Pca2₁ ZrO₂ with 3.12% Be on cation sites, compensated by vacancies on 1.56% of O sites, (111) layer biaxially strained by +2%, one Zr₃₁BeO₆₃ quasirandom cell, no configurational averaging; r2SCAN+rVV10; density 5.759 g cm⁻³; effective phonon frequency of the polar modes 277 cm^-1
amorphous SiO₂ with 4.1×10¹⁴ OH/cm², reaction O-H* + Hf(NMe2)4 → O-Hf(NMe2)3* + HNMe2 (Hf(NMe2)4 = tetrakis(dimethylamido)hafnium) at a full inhibitor layer of acetic acid (bound by AcOH + OH* → C2H3O2* + H2O; 3.4 per nm²), less one molecule per cell,, lateral cell area: 1.45 nm²; rev-vdW-DF2//r2SCAN+rVV10 (remark: not checked against measurements; one patch of a glass that a learned potential made; the slab has a lower form); final-state energy with products adsorbed, relative to reactants at infinite separation -2.10 eV; reaction energy between isolated reactants and isolated products -1.24 eV
c-elemental silicon, complex formed by a hydrogen interstitial defect and substitutional gallium (Hᵢ–Ga_{Si}), charge 0, atom: Si with 3 Si at 2.34 to 2.35 Å and 1 Ga at 2.35 Å, 2.4 Å from the defect; r2SCAN ΔSCF (remark: such values missed their lab check; one k-point can split like atoms by about 0.3 eV; the frozen core may make Si's shifts 10 to 20% too large); Si 2p XPS chemical shift relative to the defect-free host -0.32 eV; initial-state term of ΔE_B(Si 2p) (defective minus perfect crystal) -0.30 eV; final-state contribution to the Si 2p core-level shift relative to the perfect crystal -0.02 eV
solid In(CH2tBu)2(acac) (CH2tBu has SMILES CC(C)(C)[CH2-]), crystalline molecular solid, P1̄ symmetry, primitive-cell Z = 2; rev-vdW-DF2 (remark: this method missed its lab check on differences between like compounds; probably too high, as the crystal has no thermal expansion or disorder); molar entropy of sublimation at T = 298 K and p = 1 bar 256 J/(mol K)
half-monolayer (2×1) phase of O in triply coordinated sites on Mo(110), O atom (in C2H5O; bonded to C, and to 3 Mo of the surface) of reacted SiMe3(OEt) (split into C3H9Si (on O) and C2H5O (on Mo)), adsorbate coverage of 0.89 per nm²; r2SCAN+rVV10 (remark: other products may be lower); d(O–C) 1.45 Å; minimum O–Mo bond distance to the substrate 2.11 Å; longest O–Mo bond length to the surface 2.22 Å; height z (z = 0 at the top heavy atom of the adsorbate-free surface) 0.3 Å
P42/nmc ZrO₂ containing 6.25 cation% La, 3.12 cation% Si and compensating vacancies on 1.56% of O sites, fully relaxed Zr₂₉La₂SiO₆₃ supercell, one special quasi-random structure; r²SCAN (remark: the same calculation in r2SCAN+rVV10 missed its lab check); energy referenced to the polar Pca21 structure -34.6 meV per formula unit
hydroxylated α-Al2O3(0001), with 15.3 bridging OH per nm², Mo atom (bonded to O and 4 Cl, and to O of the surface) of intact adsorbed MoOCl4, coverage 0.73 per nm²; r2SCAN+rVV10 (remark: a bond of the surface opens); d(Mo–O) 1.68 Å; minimum Mo–Cl bond length 2.29 Å; longest Mo-Cl bond distance 2.46 Å; bond length between adsorbate Mo and surface O 2.04 Å; height z (z = 0 at the top heavy atom of the adsorbate-free surface) 2.7 Å
isolated neutral S–Cd diatomic system, lowest-lying state found, measured from the free-atom dissociation limit; scalar-relativistic Hartree-Fock (remark: not checked against measurements); potential energy of interaction with the atoms 1.2 Å apart 49.08 eV; potential energy of interaction with the atoms 1.3 Å apart 32.90 eV; potential energy of interaction with the atoms 1.4 Å apart 22.05 eV; potential energy of interaction with the atoms 1.5 Å apart 14.63 eV; potential energy of interaction with the atoms 1.6 Å apart 9.528 eV; potential energy of interaction with the atoms 1.8 Å apart 3.726 eV
cubic gallium monoarsenide in F4̄3m, interstitial Na at the coherent twin boundary on (111), rotational twin, defect charge q = +1; PBEsol on rescaled r2SCAN geometries (VASP) (remark: not checked against measurements; uncertain by about 0.005 eV from the potential step across the fault); minimum segregation energy over sites in the planar fault, for the side of the polar fault on which the defect has the lower energy, negative if bound to the fault -0.418 eV
β-gallia in C2/m, complex formed by a hydrogen interstitial defect and a missing gallium atom (Hᵢ–v_{Ga}), charge -1, at a 4-fold site of Ga, Cs symmetry, local vibrational mode: the 2nd highest of 2, a bend or wag of H across its bond to O; HSE06 at r2SCAN's lattice; wave number within the harmonic approximation 954 cm^-1
a-Si₃N₄, one Ne atom, bottleneck geometry for a single cell: centre to nearest atom of the empty glass 1.69 Å, ring composition 5 Si and 5 N, shortest guest–glass separation Ne···N 2.07 Å; r2SCAN on r2SCAN+rVV10 geometries (remark: not checked against measurements; a learned potential made the glass); activation energy of permeability (peak of the lowest-barrier path across the glass, gas-phase reference) 4.21 eV; activation energy for diffusion, from the most stable site to the top of the easiest path through the glass 3.53 eV
Cu(111) with adsorbed CH₃NC; RPBE//rev-vdW-DF2 (remark: the same calculation in rev-vdW-DF2 missed its lab check); energy of formation from CH₄(g), NH₃(g) and H₂(g) 3.96 eV
reaction Mo((CH3)3CN)2(N(CH3)2)* → Mo((CH3)3CN)2* + N(CH3)2* on Si-terminated hexagonal MoSi2(10-11); optB88-vdW//rev-vdW-DF2 (remark: this method puts whole depositions too far uphill); reaction energy for separately adsorbed reactants and products -0.39 eV
cubic magnesium monoxide in Fm3̄m, complex formed by a titanium dopant on a magnesium site and a boron dopant on a magnesium site (Ti_{Mg}–B_{Mg}), charge +2, C1 but nearly Cs symmetry, local vibrational mode: the 2nd highest of 4; r²SCAN (remark: its lab check passed, but had no case like this); ¹¹B→¹⁰B isotope shift of the harmonic frequency for the defect's B atom 41.6 cm^-1; ¹⁶O → ¹⁸O isotope shift of the harmonic frequency for an O atom 1.41 Å from the defect B atom -8.5 cm^-1
Si₄₄N₆₂H₂₆ supercell representing amorphous SiN:H with 20 at% H, one CH4 molecule, at one cell's bottleneck, in a ring of 9 Si and 9 N atoms, centred 1.23 Å from the nearest atom of the undisturbed glass, closest contact H to H 1.59 Å, at the transition state; r2SCAN+rVV10 (remark: the glass is a bond-switching model); 13th highest harmonic frequency of the guest (host atoms fixed) 360 cm^-1; 14th highest harmonic frequency of the guest (host atoms fixed) 280 cm^-1
P21/c Hf₀.₅Zr₀.₅O₂ co-doped with 3.12% Y and 3.12% Ga on the cation sublattice, charge-compensated by vacancies on 1.56% of O sites, fully relaxed Hf₁₅Zr₁₅YGaO₆₃ supercell, one special quasi-random structure; LDA (remark: not checked against measurements); shortest pseudocubic lattice parameter 5.076 Å; intermediate axis length of the pseudocubic unit cell 5.154 Å; long-axis lattice parameter of the pseudocubic cell 5.235 Å
β-Sn (221)[11̄0] symmetric tilt grain boundary; PBEsol (remark: the same calculation in r2SCAN missed its lab check; the boundary is a wide layer); grain boundary energy per unit area 0.346 J m-2
aqueous Si–N bond hydrolysis in the silicon nitride model cluster Si(OH)₃-N(SiH₃)₂ with assistance from H₂PO₄⁻, 3 extra explicit H2O, [etchant] = 1 M, associative pathway; LC-ωPBE-D3(BJ)/SMD//B3LYP-D4 (remark: this method missed its lab check; ωB97M-V's Si-N barriers are far below those from measured etch rates); ΔG‡ at 25 °C (maximum rise in G from the reactants or any prior minimum) 81.2 kJ/mol; log10(k_Eyring/s⁻¹) per bond at 25 °C with 1 mol/L etchant -1.4
Pca2₁ ZrO₂ with 3.12% Ba on cation sites, compensated by vacancies on 1.56% of O sites, (111)-oriented film at -1% epitaxial strain, biaxial, one Zr₃₁BaO₆₃ special quasirandom structure, uniform switching through the Pbcm phase, oxygen ions passing through the cation planes; r2SCAN+rVV10; mean displacement of the anion sublattice relative to the cation sublattice 0.652 Å; effective charge per anion over the polarisation reversal path -2.03 e
splitting of surface-bound SiBrCH₃ into surface-bound CH₃ and SiBr on the Si-terminated (210) face of TiSi (b shortest, a longest); RPBE//rev-vdW-DF2; intrinsic activation energy of the surface step, from the adsorbed reactant 1.44 eV
reaction Ru(C2H5)Cp(CO)2* + O* → Ru(CH3CH)Cp(CO)2* + OH* on Ru(10-11); harmonic transition-state theory on RPBE//rev-vdW-DF2; log10 of the forward rate constant in s⁻¹ at 200 °C, per site at unit coverages -2.9; log10 of the forward rate constant in s⁻¹ at 300 °C, per site at unit coverages -0.2; log10 of the forward rate constant in s⁻¹ at 400 °C, per site at unit coverages 1.8; log10(k_rev/s⁻¹) at 300 °C, per site at unit coverages -7.0
amorphous InGaZnO4 of low density (5.53 g/cm³), O atom (bonded to 1 Ga and 2 Zn at 1.84 to 1.96 Å), defect-free, quenched sample 7; r2SCAN with semicore states (remark: such values missed their lab check; a learned potential made the glass); ¹⁷O QCC (C_Q) 4.63 MHz
AlCl₃ adsorption on clean P6_3mc ZnO(101̄0), associative (non-dissociative) adsorption at 0.75 nm⁻²; rev-vdW-DF2//r2SCAN+rVV10 (remark: not checked against measurements); adsorption energy relative to ½ Al₂Cl₆ -2.68 eV
θ-TaN(0001), with a full layer of NH in the places of the next N, surface Ta atom (bonded to 6 N; 1.2 Å below the surface's top heavy atom; one of 12 alike); PBEsol ΔSCF on r2SCAN+rVV10 geometries (remark: its lab check passed, but had no case like this; an idealized termination; the slab is probably too thin, so it may be 0.4 eV off; its calibration, in a metal, may not carry over); Fermi-referenced Ta 4f7/2 XPS binding energy calibrated to a single measured peak 22.14 eV
In-Ga-O in the amorphous phase (In:Ga at. ratio 1:5), O atom (bonded to 1 In and 2 Ga; 2.83 Å from the defect) at an O vacancy holding one H (charge -1; as H on metal; the missing O was bonded to 3 Ga; nearest metals Ga at 1.6 Å, In at 1.8 Å, Ga at 2.1 Å, Ga at 3.1 Å and Ga at 3.4 Å); r²SCAN (remark: not checked against measurements; a learned potential made the glass; metals trap two of the electrons, and in HSE06 such forms are almost never as stable as charge +1; without the cell's charged background, about 0.2 eV higher per unit of positive charge; with the core hole its sign may differ); initial-state O 1s core-level binding energy shift relative to the O average in the defect-free film -0.92 eV; O 1s BE shift (initial state only, same atom, defective minus pristine) -0.85 eV
(0001)-oriented AlN with three-quarters of a monolayer of fluorine atoms, referenced to the topmost aluminum layer, surface Al atom (bonded to 3 N, and to Cl of the adsorbate; 1.7 Å below the adsorbate-free surface's top heavy atom) beside reacted AlMe2Cl (split into C2H6Al (on Al and F) and Cl (on Al)), adsorbate coverage of 1.00 per nm²; r2SCAN+rVV10 (remark: the slab has an unscreened polarization field; other products may be lower); minimum Al–N bond length 1.88 Å; longest Al-N bond distance 1.91 Å; aluminum–chlorine bond distance to the adsorbate 2.14 Å
interstitial-type O defect in an electrode/dielectric/electrode stack of W(110) and amorphous Al₂O₃, 2.2 Å from the outermost electrode layer at interface 1, areal density 8.8×10¹³ cm⁻²; r²SCAN (remark: one site in one model); shortest bond length of the O atom, to Al 1.75 Å
wurtzite AlN alloyed with Y at 16.7% of the cation sites, -1% biaxially strained (0001) film, disorder represented by a single Al₄₀Y₈N₄₈ SQS, concerted polarization flip through the flat-layered hexagonal structure; r²SCAN (remark: the same calculation in r2SCAN+rVV10 missed its lab check; real films switch at far lower fields); intrinsic coercive field from the maximum slope of the switching path, forward 38.8 MV/cm; E_c,int from the path's maximum slope, backward direction 38.0 MV/cm
a free-standing (110) film of 10 cation layers cut from monoclinic (P21/c) Hf0.5Zr0.5O2, Hf and Zr in alternate planes, bare; r2SCAN+rVV10 (remark: not checked against measurements); layer-averaged bond length for cation layer 7 (layer 1 at the face with the higher vacuum level) 2.132 Å; layer-averaged bond length for cation layer 8 (layer 1 at the face with the higher vacuum level) 2.126 Å; layer-averaged bond length for cation layer 9 (layer 1 at the face with the higher vacuum level) 2.130 Å; layer-averaged bond length for cation layer 10 (layer 1 at the face with the higher vacuum level) 2.072 Å
amorphous TiO₂ with 4.1×10¹⁴ OH/cm², tetrakis(dimethylamido)hafnium adsorbed on a full inhibitor layer of pyridine (bound by pyridine + H* → C5H6N*; 1.4 per nm²), lateral cell area: 1.46 nm²; transition-state theory on HSE06-D3(BJ)//r2SCAN+rVV10 (remark: not checked against measurements; one patch of a glass that a learned potential made; the reference layer relaxed to a lower form; with estimated vibrations); activation energy of non-dissociative desorption at 250 °C (Arrhenius) 1.77 eV; log10(k_des/s⁻¹) for molecular desorption at 150 °C 1.9; log10(k_des/s⁻¹) for molecular desorption at 250 °C 6.0; log10(k_des/s⁻¹) for molecular desorption at 350 °C 8.7
CO on hydroxylated hexagonal La₂O₃(0001) at 10.0 OH nm⁻², associative (non-dissociative) adsorption at 0.83 nm⁻²; HSE06-D3//r2SCAN+rVV10 (remark: not checked against measurements; one of several forms of this termination; the surface is metastable, as it has a lower form); E_ads (negative for stable adsorption) -0.30 eV
a shorted capacitor of wurtzite AlN (0001) between WSi2(110) electrodes, 8 cation planes thick, tetragonal WSi2 strained to fit the film, abrupt single-domain model; r2SCAN+rVV10 (remark: not checked against measurements; an electrode reconstructed); fraction of the bulk out-of-plane polarization retained at the center of the film 101 %